Crystal	Case	Method	Remark	E_seg at the most favorable segregation site, relative to a substitutional site in bulk W (negative if bound) [eV]
Re at the Σ9 (114)[1-10] symmetric tilt grain boundary in bcc W	one solute atom per 0.85 nm²	r2SCAN	this method missed its lab check	-0.77